Calculated properties

With r2SCAN, we obtain for GaN in P63mc (wurtzite structure, in compression along [2-1-10], other stresses relaxed) a transverse strain perpendicular to the loading direction and to [0001] at 0.8% compressive strain of 0.3 %, a transverse strain perpendicular to the loading direction and to [0001] at 2% compressive strain of 0.6 %, a transverse strain perpendicular to the loading direction and to [0001] at 4% compressive strain of 1.2 %, a transverse strain perpendicular to the loading direction and to [0001] at 6% compressive strain of 1.9 %, a transverse strain perpendicular to the loading direction and to [0001] at 8% compressive strain of 2.5 % and a transverse strain perpendicular to the loading direction and to [0001] at 10% compressive strain of 3.1 %. With r2SCAN, we obtain for Ru in P6$_3$/mmc, #194 (in tension along [2-1-10], other stresses relaxed) an ε$_{trans}$ (⊥ load, ⊥ [0001]) at ε$_{axial}$ = +1% of -0.3 %, an ε$_{trans}$ (⊥ load, ⊥ [0001]) at ε$_{axial}$ = +2.5% of -0.7 %, an ε$_{trans}$ (⊥ load, ⊥ [0001]) at ε$_{axial}$ = +5% of -1.3 %, an ε$_{trans}$ (⊥ load, ⊥ [0001]) at ε$_{axial}$ = +7.5% of -2.0 %, an ε$_{trans}$ (⊥ load, ⊥ [0001]) at ε$_{axial}$ = +10% of -2.6 % and an ε$_{trans}$ (⊥ load, ⊥ [0001]) at ε$_{axial}$ = +12.5% of -3.4 %. Calculations on SrTiO$_3$ in Pm$\bar{3}$m, #221 (cubic perovskite structure, in tension along [111], other stresses relaxed) with r2SCAN (remark: in r2SCAN the structure is unstable, or nearly so, even before it's strained; run without spin, though a magnetic state lies lower at the highest stress) yield an ε$_{trans}$ (⊥ load, ⊥ [1$\bar{1}$0]) at ε$_{axial}$ = +1% of -0.2 %, an ε$_{trans}$ (⊥ load, ⊥ [1$\bar{1}$0]) at ε$_{axial}$ = +2.5% of -0.6 %, an ε$_{trans}$ (⊥ load, ⊥ [1$\bar{1}$0]) at ε$_{axial}$ = +5% of -1.1 %, an ε$_{trans}$ (⊥ load, ⊥ [1$\bar{1}$0]) at ε$_{axial}$ = +7.5% of -1.6 %, an ε$_{trans}$ (⊥ load, ⊥ [1$\bar{1}$0]) at ε$_{axial}$ = +10% of -2.0 % and an ε$_{trans}$ (⊥ load, ⊥ [1$\bar{1}$0]) at ε$_{axial}$ = +12.5% of -2.4 %. Calculations on a periodically ordered alloy containing 1 Mg_Ga per 8 Ga lattice sites in GaAs in F$\bar{4}$3m, #216 (neutral Ga7MgAs8 cell of symmetry F-43m, in tension along [111], other stresses relaxed) with r2SCAN yield an ε$_{trans}$ (⊥ load, ⊥ [1$\bar{1}$0]) at ε$_{axial}$ = +1% of -0.3 %, an ε$_{trans}$ (⊥ load, ⊥ [1$\bar{1}$0]) at ε$_{axial}$ = +2.5% of -0.6 %, an ε$_{trans}$ (⊥ load, ⊥ [1$\bar{1}$0]) at ε$_{axial}$ = +5% of -1.2 %, an ε$_{trans}$ (⊥ load, ⊥ [1$\bar{1}$0]) at ε$_{axial}$ = +7.5% of -1.6 %, an ε$_{trans}$ (⊥ load, ⊥ [1$\bar{1}$0]) at ε$_{axial}$ = +10% of -1.9 % and an ε$_{trans}$ (⊥ load, ⊥ [1$\bar{1}$0]) at ε$_{axial}$ = +12.5% of -2.1 %. With r2SCAN, we obtain for CoAl in Pm$\bar{3}$m, #221 (in tension along [111], other stresses relaxed) (remark: run without spin, though a magnetic state lies lower at the highest stress) a lateral strain in the [1$\bar{1}$0] direction at 15% elongation of -2.6 %, a lateral strain in the [1$\bar{1}$0] direction at 17.5% elongation of -3.1 %, a lateral strain in the [1$\bar{1}$0] direction at 20% elongation of -3.5 %, a lateral strain in the [1$\bar{1}$0] direction at 22.5% elongation of -4.0 %, a lateral strain in the [1$\bar{1}$0] direction at 25% elongation of -4.4 % and a lateral strain in the [1$\bar{1}$0] direction at 27.5% elongation of -4.8 %. With r2SCAN, we obtain for In in I4/mmm, #139 (body-centred tetragonal structure, in tension along [001], other stresses relaxed) (remark: in r2SCAN the structure is unstable, or nearly so, even before it's strained) a lateral strain in the [100] direction at 1% elongation of -0.4 %, a lateral strain in the [100] direction at 2.5% elongation of -1.0 %, a lateral strain in the [100] direction at 5% elongation of -1.9 %, a lateral strain in the [100] direction at 7.5% elongation of -2.7 %, a lateral strain in the [100] direction at 10% elongation of -3.4 % and a lateral strain in the [100] direction at 12.5% elongation of -4.0 %. With r2SCAN, we obtain for RuAl in Pm$\bar{3}$m, #221 (under a constant hydrostatic pressure of 8 GPa, in tension along [100], other stresses relaxed, stress and strain counted from the hydrostatic state) an ε$_{trans}$ (⊥ load, ⊥ [010]) at ε$_{axial}$ = +1% of -0.3 %, an ε$_{trans}$ (⊥ load, ⊥ [010]) at ε$_{axial}$ = +2.5% of -0.8 %, an ε$_{trans}$ (⊥ load, ⊥ [010]) at ε$_{axial}$ = +5% of -1.5 %, an ε$_{trans}$ (⊥ load, ⊥ [010]) at ε$_{axial}$ = +7.5% of -2.2 %, an ε$_{trans}$ (⊥ load, ⊥ [010]) at ε$_{axial}$ = +10% of -2.9 % and an ε$_{trans}$ (⊥ load, ⊥ [010]) at ε$_{axial}$ = +12.5% of -3.5 %. With r2SCAN, we obtain for Al in Fm-3m (in compression along [110], other stresses relaxed) a lateral strain in the [001] direction at 12% axial compression of 4.6 %. Calculations on CoSi$_2$ in Fm$\bar{3}$m, #225 (fluorite-type structure, under a constant hydrostatic pressure of 4 GPa, in tension along [100], other stresses relaxed, stress and strain counted from the hydrostatic state) with r2SCAN (remark: run without spin, though a magnetic state lies lower at the highest stress) yield a lateral strain in the [010] direction at 1% elongation of -0.4 %, a lateral strain in the [010] direction at 2.5% elongation of -0.9 %, a lateral strain in the [010] direction at 5% elongation of -1.8 %, a lateral strain in the [010] direction at 7.5% elongation of -2.7 %, a lateral strain in the [010] direction at 10% elongation of -3.5 % and a lateral strain in the [010] direction at 12.5% elongation of -4.2 %. Calculations on a periodically ordered alloy containing 1 Ge_Si per 32 Si lattice sites in Si in Fd$\bar{3}$m, #227 (neutral Si31Ge cell of symmetry I-43m, in tension along [111], other stresses relaxed) with r2SCAN yield a lateral strain in the [1$\bar{1}$0] direction at 15% elongation of -1.5 %, a lateral strain in the [1$\bar{1}$0] direction at 17.5% elongation of -1.6 %, a lateral strain in the [1$\bar{1}$0] direction at 20% elongation of -1.7 % and a lateral strain in the [1$\bar{1}$0] direction at 22.5% elongation of -1.7 %. With r2SCAN, we obtain for TaAl$_3$ in I4/mmm, #139 (D022 structure, in tension along [110], other stresses relaxed) an ε$_{trans}$ (⊥ load, ⊥ [001]) at ε$_{axial}$ = +1% of -0.1 %, an ε$_{trans}$ (⊥ load, ⊥ [001]) at ε$_{axial}$ = +2.5% of -0.2 %, an ε$_{trans}$ (⊥ load, ⊥ [001]) at ε$_{axial}$ = +5% of -0.4 %, an ε$_{trans}$ (⊥ load, ⊥ [001]) at ε$_{axial}$ = +7.5% of -0.5 %, an ε$_{trans}$ (⊥ load, ⊥ [001]) at ε$_{axial}$ = +10% of -0.8 % and an ε$_{trans}$ (⊥ load, ⊥ [001]) at ε$_{axial}$ = +12.5% of -0.9 %. With r2SCAN, we obtain for a periodically ordered alloy containing 1 Sn_Ge per 8 Ge lattice sites in Ge in Fd$\bar{3}$m, #227 (neutral Ge7Sn cell of symmetry P-43m, in tension along [111], other stresses relaxed) a lateral strain in the [1$\bar{1}$0] direction at 1% elongation of -0.2 %, a lateral strain in the [1$\bar{1}$0] direction at 2.5% elongation of -0.4 %, a lateral strain in the [1$\bar{1}$0] direction at 5% elongation of -0.7 %, a lateral strain in the [1$\bar{1}$0] direction at 7.5% elongation of -0.9 %, a lateral strain in the [1$\bar{1}$0] direction at 10% elongation of -1.1 % and a lateral strain in the [1$\bar{1}$0] direction at 12.5% elongation of -1.3 %.